Simulation summary

Calculations on zinc blende Al0.67Sc0.33N with Si on 12.5% of the cation sites and compensating vacancies on 4.17% of the cation sites (stress-free, one quasi-random Al24Sc16Si6N48 cell) with HSE06 on r²SCAN+rVV10 geometries (remark: not checked against measurements) yield a valence band offset relative to the wurtzite phase (anion-aligned) of -0.12 eV and a CBO with respect to the wurtzite phase (anion-aligned, positive if higher than in wurtzite) of -0.68 eV.

Calculations on rock salt-type GaN:Lu (8.33% of cations) (stress-free, one quasi-random Ga44Lu4N48 cell) with HSE06 on r²SCAN+rVV10 geometries (remark: not checked against measurements) yield a valence band offset relative to the wurtzite phase (anion-aligned) of 0.39 eV and a CBO with respect to the wurtzite phase (anion-aligned, positive if higher than in wurtzite) of -1.02 eV.

With HSE06 on r²SCAN+rVV10 geometries, we obtain for zb-GaN with 6.25% of the cations replaced by Ca and 2.08% of the N sites left vacant for charge compensation (stress-free, one quasi-random Ga45Ca3N47 cell) (remark: not checked against measurements) a valence band offset relative to the wurtzite phase (anion-aligned) of 0.14 eV and a CBO with respect to the wurtzite phase (anion-aligned, positive if higher than in wurtzite) of -0.62 eV.

With HSE06 on r²SCAN+rVV10 geometries, we obtain for layered hexagonal (held flat) GaN with La on 25% of the cation sites (stress-free, one quasi-random Ga36La12N48 cell) (remark: not checked against measurements) a valence band offset relative to the wurtzite phase (anion-aligned) of 0.36 eV and a CBO with respect to the wurtzite phase (anion-aligned, positive if higher than in wurtzite) of -0.14 eV.

Calculations on GaN:Lu (25 cat%), layered hexagonal structure with the layers fixed flat (stress-free, one quasi-random Ga36Lu12N48 cell) with HSE06 on r²SCAN+rVV10 geometries (remark: not checked against measurements) yield a valence band offset relative to the wurtzite phase (anion-aligned) of 0.83 eV and a CBO with respect to the wurtzite phase (anion-aligned, positive if higher than in wurtzite) of -0.09 eV.

Calculations on rock salt AlN with Zn on 18.8% of the cation sites and compensating vacancies on 6.25% of the N sites (stress-free, one quasi-random Al39Zn9N45 cell) with HSE06 on r²SCAN+rVV10 geometries (remark: not checked against measurements) yield a valence band offset relative to the wurtzite phase (anion-aligned) of 0.47 eV and a CBO with respect to the wurtzite phase (anion-aligned, positive if higher than in wurtzite) of 1.20 eV.

Calculations on Al0.67Sc0.33N:B (8.33 cat%), layered hexagonal structure with the layers fixed flat (stress-free, one quasi-random Al28Sc16B4N48 cell) with HSE06 on r²SCAN+rVV10 geometries (remark: not checked against measurements) yield a valence band offset relative to the wurtzite phase (anion-aligned) of 0.73 eV and a CBO with respect to the wurtzite phase (anion-aligned, positive if higher than in wurtzite) of -0.19 eV.

With HSE06 on r²SCAN+rVV10 geometries, we obtain for Al0.83Sc0.17N:Lu (16.7 cat%), layered hexagonal structure with the layers fixed flat (stress-free, one quasi-random Al32Sc8Lu8N48 cell) (remark: not checked against measurements) a valence band offset relative to the wurtzite phase (anion-aligned) of 1.34 eV and a CBO with respect to the wurtzite phase (anion-aligned, positive if higher than in wurtzite) of -0.41 eV.

With HSE06 on r²SCAN+rVV10 geometries, we obtain for B3-type AlN with Lu at 33.3% cation-site occupancy (stress-free, one quasi-random Al32Lu16N48 cell) (remark: not checked against measurements) a valence band offset relative to the wurtzite phase (anion-aligned) of -0.07 eV and a CBO with respect to the wurtzite phase (anion-aligned, positive if higher than in wurtzite) of -0.43 eV.

With HSE06 on r²SCAN+rVV10 geometries, we obtain for zinc blende AlN with In on 25% of the cation sites (stress-free, one quasi-random Al36In12N48 cell) (remark: not checked against measurements) a valence band offset relative to the wurtzite phase (anion-aligned) of 0.02 eV and a CBO with respect to the wurtzite phase (anion-aligned, positive if higher than in wurtzite) of -0.20 eV.

Calculations on nitrogen-deficient layered hexagonal Al0.67Sc0.33N (no buckling allowed) with Mg at a cation fraction of 12.5% compensated by vacancies at 4.17% of the nitrogen positions (stress-free, one quasi-random Al26Sc16Mg6N46 cell) with HSE06 on r²SCAN+rVV10 geometries (remark: not checked against measurements) yield a valence band offset relative to the wurtzite phase (anion-aligned) of 0.73 eV and a CBO with respect to the wurtzite phase (anion-aligned, positive if higher than in wurtzite) of -0.20 eV.

With HSE06 on r²SCAN+rVV10 geometries, we obtain for rock salt GaN with Ti on 12.5% of the cation sites and compensating vacancies on 4.17% of the cation sites (stress-free, one quasi-random Ga40Ti6N48 cell) (remark: not checked against measurements) a valence band offset relative to the wurtzite phase (anion-aligned) of -0.44 eV and a CBO with respect to the wurtzite phase (anion-aligned, positive if higher than in wurtzite) of -0.68 eV.